Crystal & System & Method & Remark & Impurity segregation energy with respect to a substitutional lattice site in bulk CoSi2 (negative if bound) [eV] \\
\hline
Al substituting for Si at the coincidence interface of Si-terminated CoSi2(111) with two sheets of graphene & substituting for Si 4.6 Å from the interface plane, one solute atom per 1.10 nm², matched at 3:7 surface cells, rotated by 10.9°, graphene strained by 0.1% and 0.1% & r²SCAN+rVV10 & not checked against measurements; an idealized interface, with no sites tried inside the graphene & -0.04 \\